First-principles data

Compound & System & Functional & Remark & Log10 of the net rate per site in s⁻¹, ignoring competing reactions (250 °C) & Log10 of the net rate per site in s⁻¹, ignoring competing reactions (400 °C) & Log10 of the net rate per site in s⁻¹, ignoring competing reactions (550 °C) \\
\hline
non-crystalline SiO$_{2}$ with 4.1 surface OH groups per square nanometer & reaction O-H* + MoO2Cl2 → O-MoO2Cl* + HCl at a full inhibitor layer of butylphosphonic acid (bound by BuPO3H2 + OH* → PC4H10O3* + H2O; 3.4 per nm²), 1.45 nm² surface unit cell, gas-phase pressure of 10 Pa & transition-state theory on rev-vdW-DF2//r2SCAN+rVV10 & not checked against measurements; an unconfirmed saddle; one patch of a glass that a learned potential made; the separated products may be too high; the slab has a lower form; with estimated vibrations & -14.6 & -11.4 & -9.3 \\